Computed values

Task: estimate the LDA (VWN) result for the (110) surface plane of CsCl-type PdCa (slab thickness = 14.7 Å) (remark: doubtful: it includes the strain energy of another functional's geometry).
Answer: specific surface energy 0.9 J/m2

Q: What does SOGGA give for ordered Ba0.75Sr0.25O2 in Immm (remark: doubtful: it includes the strain energy of another functional's geometry)?
A: The enthalpy of formation is -2.0 eV atom⁻¹.

Q: What does HSE06 give for Zn3Zr2 in Fdd2?
A: The D(E) averaged from about 0.2 eV below to about 0.2 eV above EF is 0.667 states/eV per atom.

Task: estimate the SevenNet-l3i5 (machine-learned potential) result for the (110) surface of ZrNi2Sn in Fm-3m (6.6 Å film).
Answer: specific surface energy 1.3 J/m2

Task: estimate the r2SCANh result for a neutral vacancy on the O sublattice (V_{O}) (site 1 of 8) in Sn2HfGeO8 in Cm (36-atom host supercell).
Answer: calculated largest gap near EF 3.571 eV and calculated occupied-unoccupied gap 3.571 eV

Task: estimate the HSE06 result for Pb4Sr2TeSe5 in C2.
Answer: calculated energy band gap 1.8 eV

Q: What does r2SCAN give for Ge4Se7O in P1?
A: The cell volume per atom is 27 Å³/atom.

Task: estimate the MS-B86bl result for the (10-11) surface plane of CuCo4 in R-3m (slab thickness = 8.5 Å).
Answer: D(E) averaged from about 0.2 eV below to about 0.2 eV above EF 0.677 states/eV per atom, electron spin polarization in an energy window around EF -55.79 % and maximum atom-resolved spin moment 1.977 Bohr magnetons

Task: estimate the HISS result for the (010) surface plane of In5Rh6La in Cmmm (slab thickness = 20.4 Å).
Answer: calculated energy band gap 0.0 eV

Q: What does PBEsol+DMFT give for PdP2S6 in C2?
A: The max. long-lived d moment (PM state) is 0.033 Bohr magnetons and the maximum instantaneous local moment of a d shell is 0.991 Bohr magnetons.

Task: estimate the r2SCAN+rVV10 result for the (001) surface plane of Tl2TeCl2Br4 in C2/m (slab thickness = 12.1 Å).
Answer: specific surface energy 0.2 J/m2

Task: estimate the PET-OMAD-S (machine-learned potential) result for a Zn dopant on a Cu site (Zn_{Cu}) in CuSc2Si3 in Fmmm (1 out of 6).
Answer: substitutional energy 0.7 eV